Calculated properties

TaZr₅C₄ (P3m1), at 3 GPa by r2SCAN -> N(E) within ~0.2 eV of EF 0.492 states/eV per atom
CoIrMn₂ (C2/m), +3% (001) biaxial strain by PBEsol (remark: not the ground state) -> N(E) within ~0.2 eV of EF 1.494 states/eV per atom, mean magnitude of the group velocity on the Fermi surface 2.744 10⁵ m/s, spin polarisation near the Fermi level 9.31 %, largest atomic spin magnetic moment 0.955 μB, energy relative to the unstrained structure 30.72 meV per atom, mean in-plane normal stress in the tension-positive convention 13.38 GPa
V3Se4, sheet by PBEsol -> N(E) within ~0.2 eV of EF 0.977 states/eV per atom, spin polarisation near the Fermi level 79.64 %, largest atomic spin magnetic moment 1.953 μB
SnGeSi (Imm2), +0.8% (100) biaxial strain by PBEsol -> N(E) within ~0.2 eV of EF 0.103 states/eV per atom, energy relative to the unstrained structure 1.132 meV per atom, mean in-plane normal stress in the tension-positive convention 0.968 GPa